Calculated properties

PET-MAD-S 1.6 (machine-learned potential) predicts that orthorhombic PtSi (applied [010]–[100] shear of +4.5%) has an energy relative to the unstrained cell of 3.046 meV/atom and a shear stress of 1.442 GPa.

DFT (LDA) predicts that CaGe3S4 in No. 6 ((010)-plane biaxial strain: +2.4%, cell clamped out of plane) (remark: doubtful: the cells may differ in a second way, such as a distortion that only some of them made, so their differences needn't come from the stated change) has an energy relative to the unstrained cell of 1.887 meV/atom.

hybrid DFT (HSE06) predicts that CsNa2ScP2O8 in No. 164 (remark: without LO-TO splitting) has a highest zone-center phonon frequency of 1188 cm⁻¹.

PET-MAD-S 1.6 (machine-learned potential) gives intermetallic Y3Li2Ag in No. 123 a volume of 24.9 Å³ per atom.